Calculated properties

- Tl<sub>3</sub>Ag<sub>2</sub>NaS<sub>6</sub> (C2/m, no. 12): PBEsol average distance from Ag to its 6 nearest neighbors 2.686 angstrom, average distance from Na to its 6 nearest neighbors 2.801 angstrom
- Mo<sub>2</sub>AgCu<sub>3</sub>Te<sub>8</sub> (F222, no. 22): r2SCAN+rVV10 average distance from Ag to its 6 nearest neighbors 2.819 angstrom